PBEsol predicts that IrCo2Pt (No. 129) has an electronic DOS in a window of about ±0.4 eV centered on the Fermi energy of 1.410 states/eV per atom, a spin polarization near the Fermi level of -11.23 % and a largest local spin magnetic moment μ_spin of 1.562 μ_B.
r²SCAN gives the point defect V_Ge^{0} (site 4 of 5) in Ge5Si7C4 (No. 1) (periodic cell with 32 atoms) an electronic DOS in a window of about ±0.4 eV centered on the Fermi energy of 0.148 states/eV per atom.